Calculated properties

* cubic GaTaNi2 (space group Fm-3m), crystal structure from r2SCAN: LAK + Boltzmann transport with a constant mean free path (remark: the same calculation in r2SCAN missed its lab check; the lattice has imaginary phonons at 295 K in one or more functionals) weak-field ordinary Hall coefficient at 295 K 2.95 ×10⁻¹⁰ m³/C
* hexagonal Be5Hf (space group P6/mmm), crystal structure from r2SCAN: PBEsol + Boltzmann transport with a constant mean free path (remark: the same calculation in r2SCAN missed its lab check) initial slope dρ_H/dB of the ordinary Hall resistivity for B ∥ a at 295 K (negative if electron-like) 5.66 ×10⁻¹⁰ m³/C, ordinary Hall coefficient R_0 in the low-field limit (T = 295 K, H ∥ c, negative for electrons) 6.83 ×10⁻¹⁰ m³/C, direction-averaged ordinary low-field Hall coefficient R_H at 295 K (negative for electrons) 6.05 ×10⁻¹⁰ m³/C
* tetragonal RhLaAs (space group I4_1md), crystal structure from r2SCAN: PBEsol + Boltzmann transport with a constant mean free path (remark: the same calculation in r2SCAN missed its lab check; a component's sign depends on the scattering that is assumed) initial slope dρ_H/dB of the ordinary Hall resistivity for B ∥ a at 295 K (negative if electron-like) 4.04 ×10⁻¹⁰ m³/C, ordinary Hall coefficient R_0 in the low-field limit (T = 295 K, H ∥ c, negative for electrons) 0.291 ×10⁻¹⁰ m³/C, direction-averaged ordinary low-field Hall coefficient R_H at 295 K (negative for electrons) 2.79 ×10⁻¹⁰ m³/C
* tetragonal Os2SrP2 (space group I4/mmm), crystal structure from r2SCAN: r²SCAN + Boltzmann transport with a constant relaxation time (remark: this method missed its lab check on Hall coefficients for a constant mean free path) initial slope dρ_H/dB of the ordinary Hall resistivity for B ∥ a at 295 K (negative if electron-like) 3.58 ×10⁻¹⁰ m³/C, ordinary Hall coefficient R_0 in the low-field limit (T = 295 K, H ∥ c, negative for electrons) -6.84 ×10⁻¹⁰ m³/C, direction-averaged ordinary low-field Hall coefficient R_H at 295 K (negative for electrons) 0.110 ×10⁻¹⁰ m³/C
* cubic Ga7Pd3 (space group Im-3m), crystal structure from r2SCAN: LAK + Boltzmann transport with a constant relaxation time (remark: the same calculation in r2SCAN missed its lab check on Hall coefficients for a constant mean free path; the mean Hall coefficient's sign depends on the scattering that is assumed) weak-field ordinary Hall coefficient at 295 K -0.938 ×10⁻¹⁰ m³/C
* cubic Mg3La (space group Fm-3m), crystal structure from r2SCAN: HSE06 + Boltzmann transport with a constant relaxation time (remark: the same calculation in r2SCAN missed its lab check on Hall coefficients for a constant mean free path) weak-field ordinary Hall coefficient at 295 K -2.87 ×10⁻¹⁰ m³/C
* Li2ZnGe (space group P63/mmc), r2SCAN structure: PBEsol + Boltzmann transport with a constant relaxation time (remark: the same calculation in r2SCAN missed its lab check on Hall coefficients for a constant mean free path; so anisotropic that a polycrystal's value can lie far from the mean) initial slope dρ_H/dB of the ordinary Hall resistivity for B ∥ a at 295 K (negative if electron-like) -22.6 ×10⁻¹⁰ m³/C, ordinary Hall coefficient R_0 in the low-field limit (T = 295 K, H ∥ c, negative for electrons) 23.2 ×10⁻¹⁰ m³/C, direction-averaged ordinary low-field Hall coefficient R_H at 295 K (negative for electrons) -7.32 ×10⁻¹⁰ m³/C
* hexagonal Co6LiGe6 (space group P6/mmm), crystal structure from r2SCAN: LAK + Boltzmann transport with a constant relaxation time (remark: the same calculation in r2SCAN missed its lab check on Hall coefficients for a constant mean free path; the mean Hall coefficient's sign depends on the scattering that is assumed; so anisotropic that a polycrystal's value can lie far from the mean) initial slope dρ_H/dB of the ordinary Hall resistivity for B ∥ a at 295 K (negative if electron-like) -1.04 ×10⁻¹⁰ m³/C, ordinary Hall coefficient R_0 in the low-field limit (T = 295 K, H ∥ c, negative for electrons) -10.5 ×10⁻¹⁰ m³/C, direction-averaged ordinary low-field Hall coefficient R_H at 295 K (negative for electrons) -4.20 ×10⁻¹⁰ m³/C
* rhombohedral Rh9Y4Si5 (space group R-3m), crystal structure from r2SCAN: PBEsol + Boltzmann transport with a constant mean free path (remark: the same calculation in r2SCAN missed its lab check; so anisotropic that a polycrystal's value can lie far from the mean) initial slope dρ_H/dB of the ordinary Hall resistivity for B ∥ a at 295 K (negative if electron-like) 4.01 ×10⁻¹⁰ m³/C, ordinary Hall coefficient R_0 in the low-field limit (T = 295 K, H ∥ c, negative for electrons) 8.17 ×10⁻¹⁰ m³/C, direction-averaged ordinary low-field Hall coefficient R_H at 295 K (negative for electrons) 5.39 ×10⁻¹⁰ m³/C
* MoIr3 (space group P63/mmc), r2SCAN structure: r²SCAN + spin-orbit coupling + Boltzmann transport with a constant mean free path (remark: the same calculation in r2SCAN missed its lab check; a component's sign depends on the scattering that is assumed) initial slope dρ_H/dB of the ordinary Hall resistivity for B ∥ a at 295 K (negative if electron-like) -0.564 ×10⁻¹⁰ m³/C, ordinary Hall coefficient R_0 in the low-field limit (T = 295 K, H ∥ c, negative for electrons) 2.24 ×10⁻¹⁰ m³/C, direction-averaged ordinary low-field Hall coefficient R_H at 295 K (negative for electrons) 0.369 ×10⁻¹⁰ m³/C
* monoclinic Ga9Rh2 (space group P2_1/c), after r2SCAN structural relaxation, unit cell with b < a < c: LAK + Boltzmann transport with a constant mean free path (remark: the same calculation in r2SCAN missed its lab check) direction-averaged ordinary low-field Hall coefficient R_H at 295 K (negative for electrons) 1.96 ×10⁻¹⁰ m³/C
* PtCoO2 delafossite: PBEsol + Boltzmann transport with electron-phonon scattering (remark: the same calculation in r2SCAN missed its lab check on Hall coefficients for a constant mean free path; so anisotropic that a polycrystal's value can lie far from the mean; numerically unsure, as it hardly conducts in one direction; may not be converged; the functionals disagree on the Hall coefficient's sign) initial slope dρ_H/dB of the ordinary Hall resistivity for B ∥ a at 295 K (negative if electron-like) 15.3 ×10⁻¹⁰ m³/C, ordinary Hall coefficient R_0 in the low-field limit (T = 295 K, H ∥ c, negative for electrons) -1.25 ×10⁻¹⁰ m³/C, direction-averaged ordinary low-field Hall coefficient R_H at 295 K (negative for electrons) 9.79 ×10⁻¹⁰ m³/C
* HfNiGa (space group P-62m), r2SCAN structure: LAK + Boltzmann transport with a constant mean free path (remark: the same calculation in r2SCAN missed its lab check; may not be converged; so anisotropic that a polycrystal's value can lie far from the mean; numerically unsure, as it hardly conducts in one direction) initial slope dρ_H/dB of the ordinary Hall resistivity for B ∥ a at 295 K (negative if electron-like) 1.15 ×10⁻¹⁰ m³/C, ordinary Hall coefficient R_0 in the low-field limit (T = 295 K, H ∥ c, negative for electrons) 92.1 ×10⁻¹⁰ m³/C, direction-averaged ordinary low-field Hall coefficient R_H at 295 K (negative for electrons) 31.5 ×10⁻¹⁰ m³/C
* rhombohedral Sn2Li5 (space group R-3m), crystal structure from r2SCAN: r²SCAN + spin-orbit coupling + Boltzmann transport with a constant relaxation time (remark: the same calculation in r2SCAN missed its lab check on Hall coefficients for a constant mean free path) initial slope dρ_H/dB of the ordinary Hall resistivity for B ∥ a at 295 K (negative if electron-like) 4.21 ×10⁻¹⁰ m³/C, ordinary Hall coefficient R_0 in the low-field limit (T = 295 K, H ∥ c, negative for electrons) 2.74 ×10⁻¹⁰ m³/C, direction-averaged ordinary low-field Hall coefficient R_H at 295 K (negative for electrons) 3.72 ×10⁻¹⁰ m³/C
* KC8 (space group Fddd), r2SCAN structure, axes a < b < c: r²SCAN + Boltzmann transport with a constant relaxation time (remark: this method missed its lab check on Hall coefficients for a constant mean free path; a component's sign depends on the scattering that is assumed; so anisotropic that a polycrystal's value can lie far from the mean) initial slope dρ_H/dB of the ordinary Hall resistivity for B ∥ a at 295 K (negative if electron-like) -6.54 ×10⁻¹⁰ m³/C, ordinary R_H (B ∥ b, B → 0, 295 K) 2.15 ×10⁻¹⁰ m³/C, ordinary Hall coefficient R_0 in the low-field limit (T = 295 K, H ∥ c, negative for electrons) 2.00 ×10⁻¹⁰ m³/C, direction-averaged ordinary low-field Hall coefficient R_H at 295 K (negative for electrons) -0.799 ×10⁻¹⁰ m³/C
* B33 NiHf (space group Cmcm), r²SCAN meta-GGA geometry, axes labelled b, c, a from longest to shortest: HSE06 + Boltzmann transport with a constant relaxation time (remark: the same calculation in r2SCAN missed its lab check on Hall coefficients for a constant mean free path; a component's sign depends on the scattering that is assumed) initial slope dρ_H/dB of the ordinary Hall resistivity for B ∥ a at 295 K (negative if electron-like) -5.94 ×10⁻¹⁰ m³/C, ordinary R_H (B ∥ b, B → 0, 295 K) -0.960 ×10⁻¹⁰ m³/C, ordinary Hall coefficient R_0 in the low-field limit (T = 295 K, H ∥ c, negative for electrons) -3.67 ×10⁻¹⁰ m³/C, direction-averaged ordinary low-field Hall coefficient R_H at 295 K (negative for electrons) -3.52 ×10⁻¹⁰ m³/C